DFT results

- the gas-phase ligand exchange Al(C2H5)3 + SiCl(CH3)3 → Al(C2H5)2Cl + Si(CH2CH3)(CH3)3: PW6B95-D3(BJ)//ωB97X-D3(BJ) (remark: not checked against measurements) enthalpy of reaction at 298 K -67.4 kJ mol⁻¹
- GaAl3P4 [P-43m], interstitial C, an ordered alloy, with the pure elements as reservoirs: HSE06 (remark: a lower state may be missing; not checked against measurements) formation energy at the VBM for charge state -2 8.29 eV
- hexagonal lanthanum sesquioxide [P$\bar{3}$m1, No. 164], Sn-on-La substitution, μ$_{tot}$(q = +1) = 0 μB, μ$_{tot}$(q = 0) = 1 μB, q = +1 in a metastable atomic configuration: HSE06 (remark: one charge is never the lowest (negative U); such energies were too low in their lab check) vertical transition energy for radiative electron capture, initial charge state +1 0.93 eV, vertical photoionisation energy for electron release from charge state 0 3.71 eV
- CuAu-I ordered InGaAs$_{2}$ [P$\bar{4}$m2, No. 115], vanadium-on-Ga substitution, alloy with ordered site occupancies, energetically preferred defect structure taken separately for each charge: DD-r2SCAN (remark: not checked against measurements) relaxation volume ΔV$_{rel}$ of the 0 charge state 1.5 Å3, slope of the defect formation energy versus biaxial strain in the (001) plane (tensile positive) for charge state 0 -21 meV/%, formation-energy slope versus tensile strain under uniaxial stress along [100] of the tetragonal cell, q = 0 -10 meV/%
- hydroxylated α-Al$_{2}$O$_{3}$(1$\bar{1}$02) (4.1 terminal OH/nm², 4.1 bridging OH/nm²), C atom (bonded to 3 H and C) of intact adsorbed EtSH, adsorption density 0.82 nm⁻²: PBEsol ΔSCF on r2SCAN+rVV10 geometries (remark: its lab check passed, but had no case like this; at best metastable, as a reacted form is lower) C 1s binding energy (referenced to the vacuum level of the adsorbate-free surface, calibrated to one measured line) 290.09 eV
- InGaZnO4 [P2/m], Mg on Zn's site next to N on O's site, with its cations ordered, on the O site with 2 Ga + 2 Zn neighbours at a mean 2.03 Å, net spin 1 μB at charge +2 and 0 μB at charge +1, in a metastable form at charge +2: HSE06 (remark: one charge is never the lowest (negative U); the pair isn't bound at some charges; such energies were too low in their lab check) vertical transition energy for radiative electron capture, initial charge state +2 0.47 eV, vertical absorption energy for exciting a valence band electron to the defect at charge +2 2.55 eV
- tetragonal barium metatitanate [P4mm, No. 99], Ag-on-Ti substitution: HSE06 (remark: the perfect host is probably unstable at 0 K; less sure for a partly filled d or f shell; the host's gap is unsure) trap level E$_{t}$ − E$_{v}$ (2−/−) 0.97 eV, trap depth E$_{c}$ − E$_{t}$ (2−/−) 2.37 eV, trap level E$_{t}$ − E$_{v}$ (3−/2−) 1.58 eV, trap depth E$_{c}$ − E$_{t}$ (3−/2−) 1.76 eV
- reaction Hf(NH2)CpCl* → HfCp(NH)Cl* + H* on Hf/N-terminated HfN(100): harmonic transition-state theory on RPBE//rev-vdW-DF2 (remark: the barrier may be too low, as DFT didn't follow the whole path) log10 k$_{fwd}$ (s⁻¹) at 200 °C 5.2, log10 k$_{fwd}$ (s⁻¹) at 300 °C 6.6, log10 k$_{fwd}$ (s⁻¹) at 400 °C 7.5, base-10 logarithm of the per-site reverse rate constant in s⁻¹ at 300 °C and unit coverages 1.0
- amorphous InGa$_{3}$Zn$_{2}$O$_{8}$ with an amorphous HfO$_{2}$ overlayer, O vacancy with added H (charge +3; 4.2 Å into the amorphous InGa3Zn2O8 from the interface; nearest its centre are H at 0.0 Å, O at 1.0 Å and Ga at 2.4 Å) in a stack: PBEsol on HSE06 geometries (remark: atoms' shifts narrowly missed their lab check; one small model of the interface; includes a wider rearrangement of the stack; atoms move off their sites; the passivant doesn't stay bonded at the defect) initial-state contribution to the defect-induced O 1s binding-energy shift ΔE$_{B}$ of an individual atom 3.1 Å from the defect center (algebraically higher of 2 distinct shifts at that distance) 0.40 eV, defect-induced O 1s core-level binding-energy shift without final-state effects, for an individual atom 3.2 Å from the defect centre 0.47 eV, defect-induced Ga 2p core-level binding-energy shift without final-state effects, for an individual atom 3.3 Å from the defect centre 0.62 eV, defect-induced O 1s core-level binding-energy shift without final-state effects, for an individual atom 3.3 Å from the defect centre 0.44 eV
- bare Co(0001) surface, C atom (in CO; bonded to O, and to 3 Co of the surface; one of 2 alike) of the adsorbed product of the step W(CO)5* → W(CO)4* + CO* (earlier: W(CO)6 dissociates at its bond to CO), adsorption density 1.19 nm⁻²: r2SCAN ΔSCF on r2SCAN+rVV10 geometries (remark: its lab check passed, but had no case like this; the product may have lower forms) C 1s binding energy (referenced to the Fermi level, calibrated to one measured line) 285.33 eV
- rock salt lead monosulfide, interstitial Ru: r2SCAN+rVV10 Bader charge of the Ru atom in charge state +3 0.52 e
- cubic diindium trioxide, As-on-O substitution, relaxed off-site As, interstitial–vacancy-like configuration, defect charge +3: r²SCAN shortest As–O distance among the neighbors of As and of its initial site 1.83 Å, longitudinal spring constant between arsenic and its nearest oxygen atom among the neighbors of its relaxed and initial positions 14.6 eV/Å², As–O distance for the 2nd nearest O atom among the neighbors of As and of its initial site 1.84 Å, longitudinal force constant between As and the 2nd nearest of the O atoms neighboring it or its starting site 13.7 eV/Å², shortest As–In distance among the neighbors of As and of its initial site 2.55 Å, longitudinal spring constant between arsenic and its nearest indium atom among the neighbors of its relaxed and initial positions 8.6 eV/Å²
- aqueous cleavage of the Ge-Ge bond of Ge(OGeH3)2(GeH3)-GeH3 (a cluster model of germanium under its native oxide) by HF, associative attack at 1 molar etchant, with 3 more water molecules included explicitly: r2SCAN-D4/SMD//B3LYP-D4 (remark: this method missed its lab check; the change with temperature is unreliable; rough, as its top isn't a saddle; ωB97M-V's barriers for Ge and SiGe are far above those from measured etch rates) log10 of the per-bond transition state theory rate in s⁻¹ at 80 °C in 1 M etchant -6.7
- bare Mo(110), one impact of a neutral 50 eV Ar atom, incident at 55° from the normal, on a line that passes 1.28 Å from Mo at the top and 1.59 Å from Mo at the top, slab at 0 K, at the moment of the greatest force on the projectile: PBEsol on r2SCAN geometries (remark: not checked against measurements; one trajectory, not a mean) potential energy with respect to the substrate at rest and the projectile at infinite separation 11.63 eV
- H-covered Si(111), reaction GeCl4(g) + H* → GeCl3* + HCl(g) (exchange with a surface group; the two bonds swap partners) at a surface Si atom, 1.15 nm² cell: transition-state theory on HSE06-D3(BJ)//r2SCAN+rVV10 with a ωB97M-V cluster correction (remark: not checked against measurements) log10 of the reaction rate per free site in s⁻¹ from the gas at 1 Torr and 400 °C -13.4, log10 of the reaction rate per free site in s⁻¹ from the gas at 1 Torr and 600 °C -9.6, log10 of the reaction rate per free site in s⁻¹ from the gas at 1 Torr and 800 °C -7.2, log10 of the reaction rate per free site in s⁻¹ from the gas at 1 Torr and 1000 °C -5.5, lg(k/s⁻¹), adsorbed state → TS, at 400 °C -5.0, lg(k/s⁻¹), adsorbed state → TS, at 600 °C -0.8
- gas-phase insertion MoH2(EtCp)2 + SiH2 → MoH(EtCp)2(SiH3): ωB97M-V//ωB97X-D3(BJ) (remark: this method missed its lab check on transition metals' reaction enthalpies) enthalpy of reaction at 298 K -267.4 kJ mol⁻¹, Gibbs free energy change for the reaction at 100 °C and 1 bar -203.3 kJ mol⁻¹, Gibbs free energy change for the reaction at 200 °C and 1 bar -186.1 kJ mol⁻¹, Gibbs free energy change for the reaction at 300 °C and 1 bar -168.9 kJ mol⁻¹, Gibbs free energy change for the reaction at 400 °C and 1 bar -151.9 kJ mol⁻¹
- dissociation of adsorbed CH$_{3}$CH(CH$_{3}$)OH into adsorbed CH$_{3}$C(CH$_{3}$)OH and H on CH$_{2}$CHCH$_{2}$-precovered Rh(111) (3.0 CH$_{2}$CHCH$_{2}$ per nm²), A = 1.01 nm²: RPBE//rev-vdW-DF2 (remark: it binds differently on the clean surface) ΔE$_{a}$,app (covered − clean), with gas-phase reference states 0.99 eV
- zinc blende GeSi [F$\bar{4}$3m, No. 216], In-on-Si substitution, ordered host, defect in charge state -1: HSE06 (partly with r2SCAN force constants) + T-matrix (remark: not checked against measurements; the real, disordered material conducts heat much less well) ν$_{res}$, lowest resonant scattering frequency of phonons, sharp or broad, from phase shifts 2.1 THz
- HfF$_{4}$(100) facet, ligand transfer F* + SiBr4 → Br* + SiFBr3, which hands Br to a top Hf atom (originally bonded to 6 F), cell area 1.52 nm²: ωB97M-V//r2SCAN+rVV10 (remark: not checked against measurements) binding energy of the reactant on the surface before reaction (negative if bound) -0.64 eV, energy of reaction from the isolated reactants to the adsorbed products, without desorption -0.80 eV, energy of reaction from isolated reactants to desorbed products, with the surface in its most stable structure found -0.30 eV
- a-In–Ga–Zn–O with cation ratio In:Ga:Zn = 1:4:1, O atom (bonded to 3 Ga; 2.85 Å from the defect) at interstitial H (charge +1; as a hydroxyl; nearest metals Ga at 2.5 Å, Ga at 2.6 Å, Ga at 2.6 Å, Ga at 3.1 Å and Ga at 3.2 Å): LAK on r2SCAN geometries (remark: such values missed their lab check; a learned potential made the glass) ¹⁷O quadrupole coupling constant (C_Q) 4.69 MHz
- In$_{2}$O$_{3}$:H (Ia-3, [H] = 4.8×10²⁰ cm⁻³, 1.04% of O sites), periodic charge-neutral doping, pristine r2SCAN lattice constants, SOC not included: TASK on r2SCAN geometries (remark: the same calculation in HSE06 missed its lab check) E$_{F}$ − E$_{V}$ 3.446 eV, blue shift of the absorption edge 0.790 eV, m*$_{opt}$ (electrons) 0.363 m₀, bare plasma frequency ω$_{p}$ 1.35 eV
- reaction Pt(CH3)3(Cp)* → Pt(cyclo[CCHCHCHCH])(CH3)3* + H* on Si-terminated PtSi(011) (axes b < a < c) precovered with 5.7 I per nm², A = 1.58 nm²: rev-vdW-DF2 (remark: this method missed its lab check on clean surfaces' barriers; the layer rearranges into a higher form than its reference, and a lower one may exist) transition-state level on the energy profile, with the gas-phase reactant as zero 1.44 eV
- Hf$_{0.5}$Zr$_{0.5}$O$_{2}$ (polar orthorhombic Pca2₁) doped with Mg on 6.25% of the cation sublattice and charge-balanced by vacancies on 3.12% of O sites, film orientation (111), biaxial strain -2%, one Hf$_{15}$Zr$_{15}$Mg$_{2}$O$_{62}$ SQS, switching path: uniform, via Pbcm, oxygen through the cation planes: PBEsol (remark: the same calculation in r2SCAN+rVV10 missed its lab check; real films switch at far lower fields) homogeneous-switching coercive field from the path's steepest slope, forward 21.2 MV/cm, E$_{c}$,int from the path's maximum slope, backward direction 15.9 MV/cm
- trinickel silicide [Pm$\bar{3}$m, No. 221], vacancy-mediated migration of Co, occupying the Ni lattice site, associated with a missing Ni atom: r²SCAN Bader atomic charge of cobalt in the transition-state configuration 0.03 e, magnetic moment of Co at the transition state 1.31 μB, saddle-point relaxation volume -0.8 Å3, nearest cobalt-nickel distance at the transition state 2.39 Å, nearest cobalt-silicon distance at the transition state 2.45 Å